Calculated properties

We ran r2SCAN meta-GGA on Cd₉Au₂PtPd₆ [Cmmm] and found that its bulk modulus B is 125 GPa.

When the Ba₂₄Sb₇HB₈O₂₄ (010) surface [Cm] is calculated with r2SCAN meta-GGA, the work function Φ is 3.17 eV.

When Zr₂₈Ti₈In₈Pb₆SnC₂₀Bi₆ [Cm] (NSP calculation) is calculated with r2SCAN meta-GGA, the V/N is 18.8 A^3/atom.

When LiTaGa2 [P4/mmm] is calculated with DFT (PBEsol), the mass per unit volume is 9.28 g cm⁻³, the decomposition energy ΔE_d (compound minus competing phases) is 121 meV/atom and the electronic density of states at the Fermi level N(E_F) is 0.22 per eV per atom.

We ran r2SCAN+rVV10 on ZrHfSe₂S₂ [P3m1] and found that its bulk modulus B is 36 GPa.

When RbGaGe4Se10 [Pc] is calculated with r2SCAN+rVV10, the net magnetic moment μ is 0.00 μB/atom.

When the MoAgNaO₄ (100) surface [Imma] is calculated with r2SCAN meta-GGA, the surface formation energy is 0.46 J m⁻².

When KCuZrS3 [Cmcm] is calculated with r2SCAN+rVV10, the net magnetic moment μ is 0.00 μB/atom.